Relaxed structures from a DFT study of Cu on Al's site at the Al core of the 90° Shockley partial in AlAs (F-43m)

They can include metastable forms and reference structures, such as a clean host or a free molecule. Learned potentials proposed many of the starting structures, and made any amorphous part.

The defect in the dipole's cell (Al287As288Cu, charge +1, net moment 1 μB), relaxed in r2SCAN:
576
Lattice="19.6482 -19.728 0.0167 22.0094 19.728 -0.0284 0 0 16.0645" pbc="T T T"
As 20.462 -16.853 0.021
Al 22.76 -16.015 0.027
As 15.686 -13.567 0.016
As 22.643 -13.557 0.016
Al 18.012 -12.739 0.016
Al 24.929 -12.691 0.012
As 10.992 -10.28 0.026
As 17.982 -10.276 0.009
As 24.901 -10.242 0.004
Al 20.303 -9.452 0.007
Al 13.329 -9.446 0.006
As 27.23 -6.981 -0.001
Al 29.542 -6.204 0.019
Al 8.674 -6.079 0.021
As 36.294 -3.796 -0.007
As 29.61 -3.737 0.014
As 8.66 -3.588 0.022
Al 3.859 -2.86 0.02
As 18.489 -0.431 0.002
Al 1.151 0.423 0.025
As 35.482 2.826 0.012
Al 23.491 3.716 -0.011
Al 37.811 3.7 -0.008
As 16.687 6.128 -0.004
As 30.646 6.111 0.04
As 23.62 6.176 -0.004
Al 18.996 6.962 -0.007
Al 25.955 6.997 0.004
Al 32.988 6.959 0.007
As 12.163 9.445 -0.013
As 19.051 9.424 0.002
As 26.011 9.466 0.001
Al 14.465 10.227 0.025
Al 21.355 10.269 -0.005
Al 28.343 10.301 0.015
As 21.336 12.735 -0.007
As 28.351 12.781 -0.001
Al 16.733 13.484 -0.004
Al 23.647 13.567 -0.009
As 23.551 16.03 -0.018
Al 18.904 16.828 -0.019
As 3.507 -0.41 0.089
Al 30.628 3.63 0.099
As 14.441 12.673 0.072
Al 31.929 -3.016 0.23
Al 8.328 0.59 0.161
As 32.487 -0.608 0.746
Cu 10.616 0.656 1.675
As 34.791 -0.619 1.752
As 12.253 -3.626 1.931
As 28.844 -0.468 1.937
As 14.891 -0.392 1.938
Al 24.337 0.431 1.927
As 16.995 -16.849 2.018
Al 19.309 -16.017 2.025
As 19.183 -13.561 2.021
As 26.076 -13.507 2.011
Al 14.482 -12.775 2.025
Al 21.492 -12.734 2.021
As 14.48 -10.295 2.019
As 21.456 -10.276 2.012
As 28.336 -10.242 2.002
Al 16.815 -9.458 2.018
Al 30.656 -9.507 2.007
Al 9.828 -9.419 2.036
Al 23.76 -9.442 2.013
As 30.649 -7.075 2.012
As 16.858 -6.988 2.016
As 23.791 -6.985 2.005
As 9.848 -6.927 2.03
Al 19.194 -6.166 2.009
Al 26.098 -6.172 2.004
Al 12.198 -6.101 1.98
As 5.092 -3.652 2.029
As 19.32 -3.703 2.007
As 26.195 -3.711 1.994
Al 35.162 -3.05 2.018
Al 21.658 -2.864 1.994
Al 28.503 -2.927 2.012
Al 14.645 -2.848 1.977
As 21.977 -0.411 1.975
Al 4.727 0.449 2.049
Al 17.29 0.404 1.968
Al 39.352 0.429 1.975
As 17.671 2.847 1.986
As 4.262 2.881 2.016
As 24.666 2.879 1.984
As 10.85 2.976 1.967
Al 34.201 3.578 2.023
Al 13.127 3.75 1.985
Al 19.998 3.689 1.988
Al 27.039 3.681 1.998
Al 6.517 3.778 1.994
As 20.141 6.149 2
As 27.127 6.149 2.006
As 34.15 6.073 2.006
As 13.264 6.196 1.995
Al 15.57 6.967 2.005
Al 22.458 6.993 2.001
Al 29.477 6.955 2.05
Al 8.714 7.052 1.969
As 15.606 9.416 2.025
As 29.512 9.442 2.023
As 22.517 9.458 2.004
Al 17.903 10.242 2.01
Al 24.839 10.291 2.006
As 17.877 12.699 2.013
As 24.833 12.761 2.001
Al 20.169 13.543 2.001
Al 27.159 13.602 2.006
As 20.062 16.004 1.988
Al 22.353 16.848 1.986
As 22.032 19.304 1.993
Al 32.942 -6.302 2.122
Al 7.436 -2.798 2.055
As 7.18 -0.326 2.153
As 31.762 2.781 2.154
As 32.9 -3.866 2.267
Al 31.077 0.412 2.474
As 11.459 -0.368 3.695
As 38.142 -0.427 3.925
Al 27.687 0.418 3.891
Al 35.757 0.413 3.89
As 20.466 -16.856 4.03
Al 22.761 -16.018 4.039
As 15.684 -13.577 4.027
As 22.638 -13.564 4.03
Al 18.011 -12.747 4.026
Al 24.929 -12.727 4.029
As 10.992 -10.29 4.038
As 17.985 -10.285 4.02
As 24.887 -10.278 4.021
Al 20.305 -9.458 4.019
Al 27.186 -9.472 4.014
Al 13.321 -9.427 4.022
As 20.346 -6.997 4.011
As 27.186 -7.035 4.014
As 13.347 -6.941 4.009
Al 29.504 -6.33 4.021
Al 22.66 -6.16 4.01
Al 8.681 -6.059 4.044
Al 15.697 -6.13 4.016
As 29.495 -3.911 4.004
As 36.301 -3.773 4.047
As 15.785 -3.656 4.016
As 22.782 -3.701 3.999
Al 3.835 -2.872 4.026
Al 18.161 -2.863 4.004
Al 25.098 -2.872 3.997
Al 11.134 -2.781 3.976
As 3.525 -0.414 4.014
As 18.427 -0.408 3.995
As 25.38 -0.416 3.964
Al 1.178 0.423 4.001
Al 13.823 0.421 3.997
Al 20.812 0.419 3.98
As 28.198 2.841 4.027
As 14.252 2.863 3.967
As 21.152 2.867 3.988
As 35.461 2.853 4.011
As 7.591 3.032 4.047
Al 16.564 3.678 3.998
Al 23.494 3.704 3.989
Al 37.807 3.691 3.991
Al 9.863 3.882 3.967
As 16.693 6.137 4.013
As 23.622 6.168 4.002
As 9.838 6.305 3.996
Al 32.988 6.948 4.021
Al 12.153 7.029 4.001
Al 19.001 6.965 4.009
Al 25.957 6.992 4.01
As 19.05 9.424 4.014
As 12.153 9.464 4.012
As 26.013 9.464 4.011
Al 14.469 10.211 4.041
Al 21.353 10.267 4.012
Al 28.346 10.301 4.024
As 21.33 12.729 4.008
As 28.357 12.787 4.014
Al 16.733 13.497 4.029
Al 23.639 13.559 4.005
As 23.534 16.021 3.995
Al 18.901 16.847 3.986
As 8.7 -3.552 4.058
Al 30.614 3.623 4.15
As 30.641 6.104 4.082
As 14.458 12.647 4.087
Al 31.707 -3.04 4.269
Al 8.023 0.647 4.259
As 31.186 -0.621 4.803
Al 10.493 0.632 5.653
As 28.868 -0.613 5.773
As 34.823 -0.482 5.931
Al 39.335 0.416 5.941
As 16.974 -16.861 6.028
Al 19.295 -16.031 6.037
As 19.173 -13.573 6.036
Al 14.518 -12.74 6.036
Al 21.483 -12.744 6.038
As 14.498 -10.271 6.024
As 21.447 -10.285 6.03
As 28.333 -10.238 6.03
Al 23.75 -9.451 6.026
Al 30.651 -9.491 6.041
Al 9.828 -9.429 6.048
Al 16.83 -9.449 6.024
As 30.647 -7.053 6.05
As 16.871 -6.984 6.009
As 23.776 -6.997 6.022
As 9.843 -6.939 6.048
Al 19.203 -6.162 6.013
Al 26.083 -6.199 6.022
Al 12.189 -6.092 6.029
As 5.024 -3.706 6.038
As 19.33 -3.702 5.998
As 26.156 -3.749 6.016
As 12.239 -3.603 6.029
Al 28.467 -3.033 6.001
Al 7.344 -2.853 6.046
Al 21.664 -2.862 6.003
Al 35.141 -2.947 6.037
Al 14.639 -2.805 6.044
As 21.973 -0.41 5.978
Al 17.286 0.415 6.024
Al 24.307 0.443 5.979
As 4.227 2.877 6.042
As 17.703 2.857 6
As 24.646 2.889 6.004
As 10.946 3.002 5.975
Al 20.023 3.69 6
Al 27.007 3.701 6.01
Al 13.255 3.754 5.997
As 13.277 6.199 6.003
As 20.152 6.152 6.013
As 27.116 6.163 6.024
As 34.198 6.151 6.028
Al 15.585 6.978 6.027
Al 22.467 6.986 6.012
Al 8.7 7.053 6.012
As 15.61 9.424 6.049
As 22.514 9.449 6.018
As 29.505 9.45 6.038
Al 17.911 10.239 6.024
Al 24.833 10.272 6.02
As 17.889 12.69 6.026
As 24.809 12.737 6.015
Al 20.173 13.553 6.014
Al 27.13 13.561 6.018
As 20.063 16.017 5.998
Al 22.356 16.855 6.002
As 22.052 19.315 5.978
As 26.062 -13.514 6.053
Al 32.952 -6.295 6.107
As 6.85 -0.42 6.128
As 14.876 -0.345 6.097
Al 4.542 0.425 6.065
Al 34.28 3.688 6.054
Al 6.486 3.768 6.075
Al 29.463 6.973 6.065
As 32.92 -3.854 6.195
As 31.942 2.831 6.174
Al 32.603 0.454 6.488
As 10.19 -0.449 7.818
As 25.524 -0.405 7.934
Al 27.917 0.425 7.906
Al 35.987 0.393 7.891
As 15.689 -13.573 8.046
As 22.634 -13.561 8.049
Al 18.014 -12.744 8.046
Al 24.918 -12.692 8.047
As 17.984 -10.28 8.035
As 24.897 -10.242 8.037
Al 13.329 -9.45 8.035
Al 20.304 -9.452 8.037
Al 27.201 -9.427 8.034
As 13.374 -6.977 8.009
As 20.343 -6.988 8.027
As 27.228 -6.976 8.035
Al 15.72 -6.16 8.018
Al 22.658 -6.152 8.027
As 36.297 -3.794 8.026
As 15.847 -3.7 7.997
As 22.786 -3.687 8.016
As 29.61 -3.737 8.047
Al 18.203 -2.872 8.01
Al 25.107 -2.853 8.014
Al 10.857 -2.84 7.96
As 18.536 -0.425 7.968
As 38.301 -0.434 7.986
Al 20.86 0.424 7.982
As 35.484 2.824 8.045
As 21.167 2.875 8.01
As 28.224 2.863 7.999
As 14.393 3.022 8.014
Al 23.499 3.714 8.015
Al 37.814 3.695 8.024
Al 9.866 3.806 8.005
Al 16.677 3.764 8.019
As 9.844 6.242 8.002
As 16.747 6.204 8.033
As 23.62 6.172 8.025
Al 12.155 7.003 8.016
Al 19.044 7.006 8.027
Al 25.952 6.984 8.035
Al 32.987 6.956 8.04
As 12.155 9.439 8.022
As 25.996 9.448 8.033
As 19.069 9.457 8.035
Al 21.369 10.284 8.028
Al 28.325 10.267 8.047
As 21.335 12.745 8.026
As 28.305 12.733 8.034
Al 16.733 13.485 8.029
Al 23.644 13.566 8.026
As 23.534 16.027 8.016
Al 18.908 16.828 8.013
As 20.445 -16.861 8.05
Al 22.737 -16.022 8.063
As 10.991 -10.284 8.06
Al 8.618 -6.152 8.059
Al 29.543 -6.205 8.051
As 8.531 -3.693 8.069
Al 3.836 -2.87 8.057
As 3.503 -0.416 8.111
Al 1.149 0.415 8.051
As 7.624 2.887 8.05
Al 30.625 3.628 8.13
As 30.644 6.109 8.072
Al 14.461 10.225 8.058
As 14.44 12.671 8.105
Al 7.926 0.422 8.154
Al 13.955 0.623 8.236
Al 31.931 -3.016 8.262
As 32.488 -0.608 8.78
Al 11.667 0.637 9.418
As 34.794 -0.619 9.784
As 12.277 -3.607 9.898
As 26.062 -13.518 10.038
As 14.484 -10.303 10.044
As 21.453 -10.276 10.045
As 28.332 -10.249 10.032
Al 16.819 -9.463 10.044
Al 30.651 -9.509 10.041
Al 23.755 -9.437 10.044
As 30.647 -7.076 10.045
As 16.865 -6.994 10.034
As 23.786 -6.979 10.036
Al 19.198 -6.164 10.035
Al 26.093 -6.163 10.036
Al 12.204 -6.093 9.988
As 19.331 -3.699 10.025
As 26.19 -3.703 10.026
Al 21.666 -2.857 10.021
Al 28.5 -2.925 10.043
Al 14.712 -2.834 9.993
As 28.835 -0.465 9.967
As 15.27 -0.435 10.02
As 21.99 -0.404 9.994
Al 17.537 0.407 10.024
Al 24.344 0.435 9.955
Al 39.369 0.427 10.015
As 4.227 2.865 10.049
As 17.751 2.868 10.025
As 24.668 2.883 10.018
As 10.963 2.951 9.981
Al 20.053 3.706 10.029
Al 27.04 3.682 10.031
Al 6.48 3.762 10.028
Al 13.23 3.811 10.001
As 27.129 6.15 10.04
As 34.15 6.071 10.039
As 13.293 6.244 10.035
As 20.169 6.165 10.034
Al 8.701 7.043 10.001
Al 15.602 6.996 10.041
Al 22.478 7.001 10.036
As 22.522 9.463 10.038
Al 17.914 10.258 10.045
Al 24.84 10.288 10.041
As 17.882 12.712 10.048
As 24.821 12.753 10.037
Al 20.174 13.551 10.037
Al 27.143 13.585 10.045
As 20.065 16.012 10.025
Al 22.357 16.852 10.028
As 22.059 19.31 10.044
As 16.995 -16.852 10.054
Al 19.308 -16.021 10.063
As 19.181 -13.564 10.055
Al 14.484 -12.781 10.054
Al 21.489 -12.736 10.057
Al 9.831 -9.418 10.072
As 9.851 -6.925 10.062
As 5.051 -3.677 10.072
Al 35.164 -3.051 10.051
Al 7.375 -2.808 10.111
Al 4.669 0.424 10.126
Al 34.201 3.576 10.056
Al 29.478 6.954 10.084
As 15.616 9.439 10.061
As 29.514 9.44 10.057
Al 32.941 -6.304 10.155
As 31.759 2.781 10.187
As 32.901 -3.867 10.3
As 7.04 -0.358 10.28
Al 31.072 0.413 10.505
As 11.823 -0.411 11.673
Al 27.682 0.42 11.926
Al 35.76 0.414 11.921
As 24.883 -10.275 12.049
Al 27.181 -9.466 12.039
Al 13.325 -9.435 12.043
As 13.358 -6.953 12.013
As 20.342 -6.992 12.043
As 27.183 -7.03 12.042
Al 15.712 -6.152 12.04
Al 22.656 -6.156 12.043
As 29.493 -3.909 12.035
As 15.827 -3.687 12.027
As 22.778 -3.694 12.034
Al 18.195 -2.866 12.033
Al 25.095 -2.867 12.032
Al 11.22 -2.784 11.958
As 25.373 -0.41 12.003
As 38.146 -0.425 11.959
Al 14.105 0.382 11.987
Al 20.896 0.422 12.043
As 14.305 2.86 11.988
As 21.177 2.876 12.042
As 35.462 2.853 12.044
As 7.566 2.999 12.047
Al 16.6 3.688 12.021
Al 23.511 3.713 12.033
Al 37.809 3.692 12.026
Al 9.841 3.824 11.989
As 16.714 6.146 12.044
As 23.634 6.176 12.042
As 9.848 6.263 11.995
Al 12.149 7.034 12.034
Al 19.017 6.974 12.04
Al 25.966 7.001 12.047
As 19.058 9.431 12.047
As 12.15 9.468 12.046
As 26.022 9.474 12.047
Al 21.36 10.273 12.046
As 21.335 12.735 12.044
As 28.375 12.805 12.046
Al 23.643 13.565 12.044
As 23.538 16.026 12.037
Al 18.902 16.849 12.023
As 20.463 -16.857 12.073
Al 22.759 -16.024 12.081
As 15.685 -13.576 12.06
As 22.636 -13.568 12.065
Al 18.011 -12.746 12.06
Al 24.925 -12.724 12.056
As 10.994 -10.29 12.072
As 17.984 -10.283 12.053
Al 20.303 -9.455 12.052
Al 29.502 -6.328 12.052
Al 8.701 -6.022 12.072
As 36.302 -3.771 12.082
As 8.742 -3.502 12.08
Al 3.839 -2.865 12.079
As 3.548 -0.407 12.135
As 18.557 -0.419 12.079
Al 1.197 0.423 12.074
As 28.196 2.842 12.063
As 30.641 6.105 12.117
Al 32.988 6.948 12.054
Al 14.468 10.213 12.077
Al 28.355 10.316 12.057
As 14.457 12.648 12.122
Al 16.734 13.499 12.065
Al 30.612 3.623 12.183
Al 31.705 -3.039 12.3
Al 8.114 0.613 12.349
As 31.182 -0.621 12.834
Al 10.47 0.641 13.386
As 28.865 -0.613 13.806
As 28.335 -10.236 14.046
As 16.87 -6.986 14.05
Al 12.216 -6.118 14.039
As 19.331 -3.704 14.045
As 26.153 -3.748 14.049
As 12.3 -3.647 14.014
Al 28.465 -3.033 14.033
Al 14.685 -2.858 14.046
Al 21.667 -2.863 14.047
As 34.819 -0.482 13.959
Al 24.319 0.444 14.036
Al 39.33 0.419 13.979
As 17.689 2.855 14.046
As 24.652 2.891 14.049
As 10.931 2.997 13.981
Al 13.216 3.749 13.981
Al 20.016 3.692 14.045
Al 27.012 3.706 14.05
As 13.281 6.195 14.025
Al 22.468 6.991 14.049
Al 8.709 7.054 14.007
As 24.831 12.753 14.05
Al 20.173 13.552 14.049
As 20.064 16.016 14.034
Al 22.356 16.856 14.041
As 22.042 19.315 14.026
As 16.976 -16.857 14.066
Al 19.297 -16.027 14.076
As 19.174 -13.569 14.072
As 26.068 -13.499 14.076
Al 14.518 -12.736 14.069
Al 21.485 -12.742 14.072
As 14.496 -10.267 14.056
As 21.446 -10.283 14.063
Al 23.75 -9.451 14.058
Al 30.651 -9.486 14.073
Al 9.832 -9.417 14.08
Al 16.829 -9.449 14.06
As 23.774 -6.997 14.054
As 30.647 -7.049 14.081
As 9.858 -6.922 14.073
Al 32.951 -6.293 14.14
Al 19.202 -6.164 14.052
Al 26.081 -6.199 14.054
As 5.079 -3.67 14.072
Al 35.139 -2.946 14.07
Al 7.406 -2.783 14.094
As 14.987 -0.408 14.112
As 21.991 -0.412 14.061
Al 17.363 0.408 14.071
As 4.248 2.876 14.079
Al 34.279 3.689 14.086
Al 6.499 3.786 14.063
As 20.15 6.152 14.051
As 27.12 6.169 14.061
As 34.199 6.152 14.061
Al 15.583 6.973 14.051
Al 29.466 6.981 14.101
As 15.611 9.42 14.081
As 22.521 9.455 14.053
As 29.511 9.461 14.072
Al 17.911 10.236 14.057
Al 24.842 10.286 14.054
As 17.89 12.688 14.06
Al 27.156 13.592 14.05
As 32.918 -3.853 14.227
Al 4.651 0.432 14.176
As 31.942 2.832 14.206
As 6.999 -0.359 14.325
Al 32.6 0.454 14.518
As 11.082 -0.33 15.67
Al 27.924 0.424 15.943
Al 35.978 0.394 15.921
Al 11.043 -2.787 15.976
As 25.535 -0.41 15.981
As 38.287 -0.436 16.015
Al 20.83 0.42 16.05
Al 13.659 0.474 16.012
As 14.207 2.885 16.033
As 28.229 2.862 16.034
Al 16.543 3.667 16.048
Al 9.885 3.873 16.022
As 9.849 6.297 16.011
Al 12.164 7.01 16.039
Al 27.207 -9.433 16.059
As 13.37 -6.973 16.052
As 20.341 -6.989 16.065
Al 15.717 -6.161 16.062
Al 22.659 -6.157 16.063
As 15.833 -3.701 16.057
As 22.787 -3.693 16.057
Al 18.19 -2.882 16.055
Al 25.108 -2.857 16.051
As 21.152 2.87 16.053
As 7.649 2.96 16.056
